DFT results

Calculations on Ga1 Ge1 Re1 in I4mm with DFT-r2SCAN yield a max. principal κ_L (300 K, BTE, r2SCAN) of 16.69 W/m-K.
With r²SCAN+rVV10, for the best-conducting or the mean polarisation, we obtain for Hf4 Mg1 S8 in F-43m a lowest plasmon energy for the electric field along the most conductive direction or averaged over directions of 1.33 eV.
With Boltzmann equation in r²SCAN, we obtain for calcite-type AlBO3 in R-3c (temperature: 300, grain: 20) a Tr(κ_L)/3 at 300 K from DFT (r2SCAN) and the Boltzmann transport equation of 44.34 W/m-K, a lowest directional κ_L at 300 K (r2SCAN, phonon BTE) of 42.56 W/m-K, a max-to-min anisotropy ratio of the phonon thermal conductivity at 300 K from r²SCAN BTE calculations of 1.06, a mean phonon Γ/ω at 300 K (r2SCAN BTE) of 0.55 %, a ratio of coherence conductivity κ_c to total lattice thermal conductivity κ_L at 300 K (BTE with the r2SCAN functional) of 1.03 % and a r2SCAN orientationally averaged lattice thermal conductivity κ_lat for 20 nm grains at 300 K of 16.0 W/m-K.
With DFT-r2SCAN, we obtain for the (001) surface of ordered Hf0.2Ti0.8N in I4/m a work function of 2.58 eV.
With DFT-r2SCAN, we obtain for Bi1 La1 Te1 Th1 in P4/nmm a modulus of rigidity of 37 GPa and an elastic modulus of 93 GPa.
Calculations on ZnIn2SnP4 in I-42m with r²SCAN+rVV10 yield a modulus of rigidity of 38 GPa and an elastic modulus of 97 GPa.
With DFT-r2SCAN, we obtain for the (10-1) surface of Sc9Ti4N14 in P-1 a work function of 3.51 eV.
Calculations on Ni4 Si1 in I4/m with DFT-r2SCAN yield a theoretical VBM–CBM gap of 0.00 eV.
Calculations on B3 Be1 Cs1 O6 in Pna2_1 with r²SCAN, of the electrons alone, at long wavelengths yield a birefringence Δn of 0.066 and an index of refraction of 1.586.
With DFT-r2SCAN, we obtain for Eu2BN2Br in R-3m a density ρ of 5.64 g/cm^3, an energy above the lowest-energy combination of other phases of -41 meV per atom and an atomization energy per atom of 5.17 eV atom⁻¹.
Calculations on Br3 Mg1 Na1 in Pnma (temperature: 300, mass of: Br, mass: 35.5) with Boltzmann equation in r²SCAN, with Br's mass set to 35.5 yield an orientation-averaged phonon thermal conductivity at 300 K from the Boltzmann transport equation using r²SCAN and a modified mass for one element of 0.99 W/m-K, a largest principal value of the r2SCAN BTE lattice thermal conductivity tensor at 300 K with the mass of one element artificially altered of 1.04 W/m-K, a κ_lat along the lowest-conductivity axis (T = 300 K, BTE, r²SCAN, mass of one atomic species changed) of 0.90 W/m-K, a κ_lat anisotropy ratio (max/min) at 300 K from the r2SCAN phonon BTE with mass substitution on a single element of 1.16, a κ_lat (avg., isotopically pure, 300 K, r2SCAN-BTE, mass of one element modified) of 0.99 W/m-K and a mean fractional linewidth ⟨Γ/ω⟩ at T = 300 K from the phonon BTE (r2SCAN, one element assigned a different mass) of 7.60 %.
With r²SCANh, of the electrons alone, at long wavelengths, we obtain for ordered Sc0.125Ga0.875N in Cm a birefringence Δn of 0.025 and an index of refraction of 2.309.